Ti3O3N2 (Cm, #8); r²SCAN; powder d 12.8 pm/V; largest d with pump and harmonic polarised alike 16.3 pm/V; Miller ratio 0.043 pm/V
BeCN2 (I-4m2, #119); r²SCAN; static dielectric constant 6.4
BaSrTeSe (R3m); r²SCAN and r²SCAN+rVV10; highest polar longitudinal frequency 175 cm-1
double perovskite lanthanum magnesium titanate; r²SCAN; rms displacement at 298 K (Ti, a) 0.062 Å; rms displacement at 298 K (Ti, b) 0.063 Å; rms displacement at 298 K (Ti, c) 0.062 Å; rms displacement at 298 K (O, a) 0.080 Å; rms displacement at 298 K (O, b) 0.085 Å; rms displacement at 298 K (O, c) 0.082 Å